Compound & Space group & Theory & Incompressibility [GPa] \\
\hline
CaTi$_{5}$O$_{11}$ & P2$_{1}$/c & DFT (r2SCAN) & 122 \\
MoPt & Pmma & DFT (r2SCAN) & 296 \\
Ca$_{7}$SnN$_{6}$ & Ibam & DFT (r2SCAN) & 86 \\
La3ScO6 & P21/c & DFT (r2SCAN) & 140 \\
ordered AlSb$_{0.5}$As$_{0.5}$ & I$\bar{4}$2d & DFT (r2SCAN) & 65 \\
θ-Fe4Al13 & C2/m & DFT (r2SCAN) & 127 \\
YGe$_{3}$ & Cmcm & DFT (r2SCAN) & 81 \\
FeSi-type RuGe & - & DFT (r2SCAN) & 187 \\
Cs2HfO3 & Cmcm & r²SCAN+rVV10 & 52 \\
Gd$_{2}$W$_{4}$O$_{15}$ & P2$_{1}$/c & r²SCAN+U & 48 \\
NiIrSi & Pnma & DFT (r2SCAN) & 270 \\
HfCoAl$_{2}$ & Cmcm & DFT-LDA & 155 \\
ScAlCO & R-3m & DFT (r2SCAN) & 185 \\
Gd$_{4}$C$_{2}$Cl$_{5}$ & Immm & DFT (r2SCAN) & 42 \\
PrSn$_{3}$ & Pm$\bar{3}$m & r²SCAN+rVV10 & 64 \\
Cd(C6H4N5)2·2H2O & P21/c & r²SCAN+rVV10 & 27 \\
Co$_{5}$Os$_{11}$ & P4/mmm & DFT (r2SCAN) & 363 \\
K2MoS4 & Pnma & DFT (r2SCAN) & 17 \\
Ti$_{11}$RhB$_{24}$ & R$\bar{3}$m & DFT (r2SCAN) & 259 \\
Nb$_{5}$Re & Cmmm & DFT (r2SCAN) & 203 \\
SbTe$_{2}$Se$_{6}$ & P$\bar{1}$ & r²SCAN+rVV10 & 14 \\
In$_{2}$Te$_{3}$ & P$\bar{3}$m1 & r²SCAN+rVV10 & 30 \\
Sc3In2Se6 & C2/m & r²SCAN+rVV10 & 45 \\
Sc$_{8}$RuCu$_{2}$ & C2/m & DFT (r2SCAN) & 80 \\